PBEsol run on K2PdTe2 [Immm, orthorhombic] finished: theoretical density = 4.60 g/cm3
r2SCAN+U+rVV10 run on CuFeCl4 [P-42c] finished: theoretical density = 3.08 g/cm3, formation energy with respect to competing phases = 72 meV per atom
PBE run on Li3Sn [P63/mmc, hexagonal] finished: theoretical density = 2.84 g/cm3, formation energy with respect to competing phases = 93 meV per atom, E_coh = 2.30 eV per atom, density of states at the Fermi energy = 0.49 per eV per atom
r²SCAN run on CuMn2O6Ti [P-1, triclinic] finished: theoretical density = 5.17 g/cm3, formation energy with respect to competing phases = 60 meV per atom, E_coh = 5.36 eV per atom
r²SCAN run on LiNa9O6Rb2 [Pm, monoclinic] finished: theoretical density = 3.00 g/cm3
r2SCAN+rVV10 run on AuRbTe [P213, cubic] finished: theoretical density = 6.72 g/cm3, formation energy with respect to competing phases = 90 meV per atom, E_coh = 3.03 eV per atom
r2SCAN+rVV10 run on B4C [Cm] finished: theoretical density = 2.55 g/cm3, formation energy with respect to competing phases = -45 meV per atom, E_coh = 6.71 eV per atom [lab value: B12C3 (boron carbide type, R-3m): density = 2.52 g/cm³; B4C (R-3m): cohesive energy = 3020 kJ/mol, or 6.26 eV per atom]
r²SCAN run on Pd2Pt6SrTe [P6/mmm, hexagonal] finished: theoretical density = 14.67 g/cm3, E_coh = 4.87 eV per atom, density of states at the Fermi energy = 1.006 per eV per atom
PBE run on LuBiTeO6 [P-31c] finished: theoretical density = 7.71 g/cm3, formation energy with respect to competing phases = 41 meV per atom, E_coh = 4.85 eV per atom
r²SCAN run on Cu2Pd5Pt [P4/nmm, tetragonal] finished: theoretical density = 12.50 g/cm3, formation energy with respect to competing phases = 15 meV per atom, E_coh = 4.31 eV per atom, density of states at the Fermi energy = 1.18 per eV per atom
r²SCAN run on F2InO2Tl [F222, orthorhombic] finished: theoretical density = 8.04 g/cm3, formation energy with respect to competing phases = 1 meV per atom, E_coh = 3.83 eV per atom
r2SCAN+U run on MnO6Pb2Si [C2/c, monoclinic] finished: theoretical density = 7.07 g/cm3, formation energy with respect to competing phases = 107 meV per atom
r2SCAN+rVV10 run on CrVO3 [P1] finished: theoretical density = 5.15 g/cm3
r2SCAN+U run on Cl3FeRb [C2/c, monoclinic] finished: theoretical density = 3.13 g/cm3, formation energy with respect to competing phases = -19 meV per atom
r2SCAN+U run on iron oxyfluoride [Pbca, orthorhombic] finished: theoretical density = 4.42 g/cm3, formation energy with respect to competing phases = -1 meV per atom [lab value: FeOF (rutile, P42/mnm): density = 4.56 g/cm³ (X-ray density, X-ray cell)]
PBE run on TiMnCo [Imma] finished: theoretical density = 7.11 g/cm3, formation energy with respect to competing phases = 12 meV per atom, E_coh = 5.03 eV per atom, density of states at the Fermi energy = 1.19 per eV per atom
r2SCAN+rVV10 run on Al2As2Ba [P63/mmc, hexagonal] finished: theoretical density = 4.33 g/cm3, E_coh = 3.95 eV per atom, density of states at the Fermi energy = 0.018 per eV per atom
r²SCAN run on CuSeTl [Pnma, orthorhombic] finished: theoretical density = 8.11 g/cm3, formation energy with respect to competing phases = 12 meV per atom, E_coh = 3.15 eV per atom
PBE run on HfPdZr [P4/mbm, tetragonal] finished: theoretical density = 10.37 g/cm3, formation energy with respect to competing phases = 43 meV per atom, E_coh = 5.90 eV per atom, density of states at the Fermi energy = 1.13 per eV per atom
r2SCAN+rVV10 run on cubic rubidium hexaiodotellurate finished: theoretical density = 4.53 g/cm3, E_coh = 2.31 eV per atom
r²SCAN run on B4CaRu2Y [Pmn21, orthorhombic] finished: theoretical density = 6.28 g/cm3, formation energy with respect to competing phases = 79 meV per atom, E_coh = 5.93 eV per atom, density of states at the Fermi energy = 0.77 per eV per atom
r²SCAN run on Ce3GeC [Pm-3m] finished: theoretical density = 7.09 g/cm3, formation energy with respect to competing phases = 38 meV per atom, E_coh = 5.20 eV per atom, density of states at the Fermi energy = 0.62 per eV per atom
PBEsol run on MnO6U2 [P42/mnm, tetragonal] finished: theoretical density = 8.43 g/cm3
r²SCAN run on SrAc2O4 [R3m] finished: theoretical density = 7.75 g/cm3, formation energy with respect to competing phases = 101 meV per atom, E_coh = 6.21 eV per atom
r²SCAN run on CRe2Ru [P-6m2, hexagonal] finished: theoretical density = 16.69 g/cm3, E_coh = 7.28 eV per atom, density of states at the Fermi energy = 0.42 per eV per atom
r²SCAN run on AgInI4 [I-4] finished: theoretical density = 4.67 g/cm3, formation energy with respect to competing phases = -23 meV per atom, E_coh = 2.26 eV per atom
PBE run on strontium metatantalate [P4/mmm, tetragonal] finished: theoretical density = 7.19 g/cm3, formation energy with respect to competing phases = 23 meV per atom, E_coh = 7.07 eV per atom
PBE run on Cr2NaO4 [C2/m, monoclinic] finished: theoretical density = 3.87 g/cm3, formation energy with respect to competing phases = 37 meV per atom, E_coh = 5.04 eV per atom, density of states at the Fermi energy = 0.38 per eV per atom
PBE run on Ni4Sb3Sc3 [P3m1, trigonal] finished: theoretical density = 6.90 g/cm3, E_coh = 4.68 eV per atom, density of states at the Fermi energy = 0.26 per eV per atom
r2SCAN+U run on CrCs3O4 [Pnma, orthorhombic] finished: theoretical density = 4.76 g/cm3, formation energy with respect to competing phases = -49 meV per atom
r²SCAN run on CaCO3 [P21/c] finished: theoretical density = 2.77 g/cm3, formation energy with respect to competing phases = 7 meV per atom, E_coh = 6.07 eV per atom [lab value: CaCO3 (R-3c): cohesive energy = 2849.3 kJ/mol (298.15 K, enthalpy of atomisation at 298 K); CaCO3 (calcite, R-3c): density = 2.7 g/cm³]
r2SCAN+U run on Ni5O6 [Cm, monoclinic] finished: theoretical density = 5.97 g/cm3, density of states at the Fermi energy = 0.076 per eV per atom